Calculated properties

At the DFT (PBEsol) level, silicon and tin co-doped tetragonal-phase ZrO2 (P42/nmc), at 6.25% and 6.25% of cation sites, respectively (fully relaxed Zr28Si2Sn2O64 supercell, one special quasi-random structure) (remark: the same calculation in r2SCAN+rVV10 missed its lab check; the monoclinic phase is strongly distorted; a more distorted form of the stress-free monoclinic phase is lower) shows a ΔE relative to the monoclinic phase of -11.4 meV per formula unit.